DFT (LDA) predicts that Zn5S3SeTe(100) (Imm2) (7.9-Å-thick slab) has a calculated direct band gap of 1.478 eV.

HSE06@PBE gives lonsdaleite Si(0001) (9.5 Å film with H-terminated surfaces) a calculated direct band gap of 2.180 eV. In the lab, bulk Si (diamond, Fd-3m) shows a smallest direct gap of 3.4 eV (approximate).

r2SCAN+D3(BJ) predicts that the (0001) surface of A-type Lu2O3 (P-3m1) (17.3 Å film) has a calculated direct band gap of 4.589 eV. When bulk Lu2O3 (cubic, Ia-3) is measured, the band gap is 5.8 eV.

PBE0@PBE gives the (010) surface of InGaAl2N4 (Cm) (4.9 Å film) a calculated direct band gap of 2.827 eV.

DFT-r2SCAN gives a (10-10) surface slab of CdSe (t ≈ 11 Å, outermost Se atoms replaced with Te) a calculated direct band gap of 1.182 eV.

PBE+D3(BJ) gives the (11-20) surface of SnGe3 (R3m) (4.2 Å film, hydrogen-capped) a calculated direct band gap of 2.098 eV.

DFT-PBEsol gives Al5PAs4(100) (Imm2) (8.0-Å-thick slab) a calculated direct band gap of 1.167 eV.

DFT-PBE predicts that the (001) surface of HfGeO4 (I41/a) (7.8 Å film) has a calculated direct band gap of 3.663 eV.

HSE03 gives a nanosheet of ZrSn2Se6 (C2/m) (2 ML) a calculated direct band gap of 1.227 eV.

DFT-PBEsol gives the (11-20) surface of AgAlO2 (P63/mmc) (4.3 Å film) a calculated direct band gap of 1.544 eV.

DFT-PBEsol gives WZ AlAs(11-20) (12.0-Å-thick slab) a calculated direct band gap of 1.553 eV. Measurements on bulk AlAs (F-43m) find a smallest direct gap of 3.01 eV (300 K).

DFT-r2SCAN predicts that Rh2O3(II)-type In2O3(010) (5.5-Å-thick slab) has a calculated direct band gap of 1.079 eV. Experimentally, bulk In2O3 (cubic bixbyite, Ia-3) has an optical gap of 3.75 eV.